an isolated pair of neutral H and Rh atoms, lowest electronic state found, spin-unrestricted by scalar-relativistic Hartree-Fock (remark: unlike r2SCAN's) => net number of unpaired spins (0.05 Å apart) 2, net number of unpaired spins (0.07 Å apart) 2, net number of unpaired spins (0.1 Å apart) 2, net number of unpaired spins (0.125 Å apart) 2, net number of unpaired spins (0.15 Å apart) 2, net number of unpaired spins (0.2 Å apart) 2
O + Lu system (two neutral atoms in free space), lowest-energy spin-unrestricted solution found by scalar-relativistic ωB97M-V (remark: unlike r2SCAN's) => net number of unpaired spins (0.4 Å apart) 1, net number of unpaired spins (0.6 Å apart) 1
Se + Pt system (two neutral atoms in free space), lowest-energy spin-unrestricted solution found by scalar-relativistic r2SCAN => net number of unpaired spins (0.4 Å apart) 0.00, net number of unpaired spins (0.45 Å apart) 0.00, net number of unpaired spins (0.5 Å apart) 0.00, net number of unpaired spins (0.6 Å apart) 0.00, net number of unpaired spins (0.7 Å apart) 0.00, net number of unpaired spins (0.8 Å apart) 0.00
an isolated pair of neutral Sn and W atoms, lowest electronic state found, spin-unrestricted by scalar-relativistic PBE0 (remark: unlike r2SCAN's) => net number of unpaired spins (1.2 Å apart) 0.00, net number of unpaired spins (1.6 Å apart) 2
Fe + Ru system (two neutral atoms in free space), lowest-energy spin-unrestricted solution found by scalar-relativistic PBE0 (remark: unlike r2SCAN's) => net number of unpaired spins (1.5 Å apart) 0.00
P + Lu system (two neutral atoms in free space), lowest-energy spin-unrestricted solution found by scalar-relativistic r2SCAN => net number of unpaired spins (1.2 Å apart) 2, net number of unpaired spins (1.3 Å apart) 0.00, net number of unpaired spins (1.8 Å apart) 0.00, net number of unpaired spins (2 Å apart) 0.00, net number of unpaired spins (2.2 Å apart) 0.00
an isolated pair of neutral Be and Lu atoms, lowest electronic state found, spin-unrestricted by scalar-relativistic CCSD(T) (remark: unlike r2SCAN's) => net number of unpaired spins (0.3 Å apart) 1, net number of unpaired spins (0.35 Å apart) 1, net number of unpaired spins (2.2 Å apart) 1
an isolated pair of neutral S and Mo atoms, lowest electronic state found, spin-unrestricted by scalar-relativistic r2SCAN (remark: spin-contaminated, so the true ground state's may differ) => net number of unpaired spins (1.4 Å apart) 0.00, net number of unpaired spins (1.5 Å apart) 0.00, net number of unpaired spins (1.6 Å apart) 0.00
Sr + Mo system (two neutral atoms in free space), lowest-energy spin-unrestricted solution found by scalar-relativistic ωB97M-V (remark: unlike r2SCAN's) => net number of unpaired spins (2.6 Å apart) 6
N + Re system (two neutral atoms in free space), lowest-energy spin-unrestricted solution found by scalar-relativistic ωB97M-V (remark: unlike r2SCAN's) => net number of unpaired spins (1.3 Å apart) 2, net number of unpaired spins (1.4 Å apart) 2, net number of unpaired spins (1.5 Å apart) 2
Si + Fe system (two neutral atoms in free space), lowest-energy spin-unrestricted solution found by scalar-relativistic r2SCAN => net number of unpaired spins (1.1 Å apart) 0.00, net number of unpaired spins (1.2 Å apart) 2, net number of unpaired spins (1.3 Å apart) 2, net number of unpaired spins (1.4 Å apart) 2, net number of unpaired spins (1.5 Å apart) 2, net number of unpaired spins (1.6 Å apart) 2
Nb + Ru system (two neutral atoms in free space), lowest-energy spin-unrestricted solution found by scalar-relativistic Hartree-Fock (remark: unlike r2SCAN's) => net number of unpaired spins (1.1 Å apart) 3
P + Cd system (two neutral atoms in free space), lowest-energy spin-unrestricted solution found by scalar-relativistic CCSD(T) (remark: unlike r2SCAN's) => net number of unpaired spins (2.2 Å apart) 1
Li + S system (two neutral atoms in free space), lowest-energy spin-unrestricted solution found by scalar-relativistic r2SCAN => net number of unpaired spins (1.2 Å apart) 1, net number of unpaired spins (1.3 Å apart) 1, net number of unpaired spins (1.4 Å apart) 1, net number of unpaired spins (1.5 Å apart) 1, net number of unpaired spins (1.6 Å apart) 1
Li + Re system (two neutral atoms in free space), lowest-energy spin-unrestricted solution found by scalar-relativistic r2SCAN => net number of unpaired spins (1.1 Å apart) 2, net number of unpaired spins (1.2 Å apart) 2, net number of unpaired spins (1.3 Å apart) 2, net number of unpaired spins (1.6 Å apart) 4, net number of unpaired spins (1.8 Å apart) 4, net number of unpaired spins (2 Å apart) 4
an isolated pair of neutral O and Nb atoms, lowest electronic state found, spin-unrestricted by scalar-relativistic r2SCAN => net number of unpaired spins (0.45 Å apart) 1, net number of unpaired spins (0.5 Å apart) 1, net number of unpaired spins (0.6 Å apart) 1, net number of unpaired spins (0.7 Å apart) 1, net number of unpaired spins (0.8 Å apart) 3, net number of unpaired spins (0.9 Å apart) 3
N + P system (two neutral atoms in free space), lowest-energy spin-unrestricted solution found by scalar-relativistic r2SCAN => net number of unpaired spins (0.35 Å apart) 2, net number of unpaired spins (0.4 Å apart) 2, net number of unpaired spins (0.45 Å apart) 2, net number of unpaired spins (0.5 Å apart) 2, net number of unpaired spins (0.6 Å apart) 2, net number of unpaired spins (0.7 Å apart) 2
an isolated pair of neutral Li and Tc atoms, lowest electronic state found, spin-unrestricted by scalar-relativistic r2SCAN => net number of unpaired spins (0.8 Å apart) 2, net number of unpaired spins (0.9 Å apart) 2, net number of unpaired spins (1 Å apart) 2, net number of unpaired spins (1.1 Å apart) 2, net number of unpaired spins (1.2 Å apart) 2, net number of unpaired spins (1.4 Å apart) 4
an isolated pair of neutral Cu and Ag atoms, lowest electronic state found, spin-unrestricted by scalar-relativistic r2SCAN => net number of unpaired spins (0.35 Å apart) 2, net number of unpaired spins (0.4 Å apart) 2, net number of unpaired spins (0.45 Å apart) 2, net number of unpaired spins (0.5 Å apart) 0.00, net number of unpaired spins (0.6 Å apart) 0.00, net number of unpaired spins (0.7 Å apart) 0.00
C + Sn system (two neutral atoms in free space), lowest-energy spin-unrestricted solution found by scalar-relativistic r2SCAN => net number of unpaired spins (1 Å apart) 0.00, net number of unpaired spins (1.1 Å apart) 0.00, net number of unpaired spins (1.2 Å apart) 0.00, net number of unpaired spins (1.3 Å apart) 0.00, net number of unpaired spins (1.4 Å apart) 0.00, net number of unpaired spins (1.5 Å apart) 0.00
an isolated pair of neutral As and Xe atoms, lowest electronic state found, spin-unrestricted by scalar-relativistic LDA (remark: unlike r2SCAN's) => net number of unpaired spins (0.5 Å apart) 3, net number of unpaired spins (2.6 Å apart) 1
N + Cu system (two neutral atoms in free space), lowest-energy spin-unrestricted solution found by scalar-relativistic r2SCAN => net number of unpaired spins (0.125 Å apart) 0.00, net number of unpaired spins (0.15 Å apart) 0.00, net number of unpaired spins (0.2 Å apart) 0.00, net number of unpaired spins (0.25 Å apart) 0.00, net number of unpaired spins (0.3 Å apart) 0.00, net number of unpaired spins (0.35 Å apart) 0.00
V + Ga system (two neutral atoms in free space), lowest-energy spin-unrestricted solution found by scalar-relativistic MP2 (remark: less sure, as one determinant describes the pair poorly; unlike r2SCAN's) => net number of unpaired spins (1.5 Å apart) 0.00
Ru + Pt system (two neutral atoms in free space), lowest-energy spin-unrestricted solution found by scalar-relativistic r2SCAN => net number of unpaired spins (1.1 Å apart) 2, net number of unpaired spins (1.2 Å apart) 2, net number of unpaired spins (1.3 Å apart) 2, net number of unpaired spins (1.4 Å apart) 2, net number of unpaired spins (1.5 Å apart) 2, net number of unpaired spins (1.6 Å apart) 2